When indium replacing aluminum ($\mathrm{In_{Al}}$) (8-fold site) in TiIr$_2$RhAl$_4$ (space group R-3m, #166) (1 out of 16) is calculated with PBEsol+DMFT (remark: not the ground state), the largest persistent d-electron local moment in the paramagnet is 0.952 μB and the largest equal-time local magnetic moment of any d shell is 1.847 μB.

When a neutral vacant bismuth site ($\mathrm{Va_{Bi}}$) in Ti$_6$PdBi (space group Pm-3, #200) (32-atom host supercell) is calculated with PBEsol+DMFT, the largest persistent d-electron local moment in the paramagnet is 0.238 μB and the largest equal-time local magnetic moment of any d shell is 1.693 μB.

When aluminum replacing iron ($\mathrm{Al_{Fe}}$) in ZrFeCo$_4$ (space group F-43m, #216) (1 out of 4) is calculated with PBEsol+DMFT, the largest persistent d-electron local moment in the paramagnet is 2.623 μB and the largest equal-time local magnetic moment of any d shell is 2.804 μB.

We ran PBEsol+DMFT on InNiGe (space group F-43m) and found that its largest persistent d-electron local moment in the paramagnet is 0.032 μB and its largest equal-time local magnetic moment of any d shell is 0.957 μB.

When a neutral Fe vacancy in Fe2Ni7 (space group P-31m) (27-atom cell) is calculated with PBEsol+DMFT, the largest persistent d-electron local moment in the paramagnet is 2.604 μB and the largest equal-time local magnetic moment of any d shell is 2.808 μB.

When a neutral tellurium-on-titanium antisite ($\mathrm{Te_{Ti}}$) in ordered Zr$_{0.5}$Ti$_{0.5}$Te$_2$ (space group P2/m, #10) (24-atom host supercell) is calculated with PBEsol+DMFT, the largest persistent d-electron local moment in the paramagnet is 0.134 μB and the largest equal-time local magnetic moment of any d shell is 1.552 μB.

We ran PBEsol+DMFT on cobalt replacing hafnium ($\mathrm{Co_{Hf}}$) in B1 hafnium(III) nitride (1 out of 16) and found that its largest persistent d-electron local moment in the paramagnet is 1.885 μB and its largest equal-time local magnetic moment of any d shell is 1.970 μB.

When K$_4$FeOsRu$_2$O$_{12}$ (space group R3m, #160) is calculated with PBEsol+DMFT, the largest persistent d-electron local moment in the paramagnet is 4.560 μB and the largest equal-time local magnetic moment of any d shell is 4.606 μB.

We ran PBEsol+DMFT on V$_2$Se (space group P4/nmm, #129) and found that its largest persistent d-electron local moment in the paramagnet is 0.279 μB and its largest equal-time local magnetic moment of any d shell is 1.922 μB.

We ran PBEsol+DMFT on iron replacing tantalum ($\mathrm{Fe_{Ta}}$) in L12 TaCo$_3$ (1 out of 8) and found that its largest persistent d-electron local moment in the paramagnet is 2.145 μB and its largest equal-time local magnetic moment of any d shell is 2.538 μB.

When the (111) ordered W$_{0.5}$Mo$_{0.5}$ surface (space group Fd-3m, #227) (3.6-Å-thick slab) is calculated with PBEsol+DMFT, the largest persistent d-electron local moment in the paramagnet is 0.333 μB, the largest equal-time local magnetic moment of any d shell is 1.776 μB and the ratio of the quasiparticle effective mass to the band mass is 1.168.

We ran PBEsol+DMFT on Mg$_3$Rh$_3$In (space group R-3m, #166) and found that its largest persistent d-electron local moment in the paramagnet is 0.027 μB and its largest equal-time local magnetic moment of any d shell is 0.993 μB.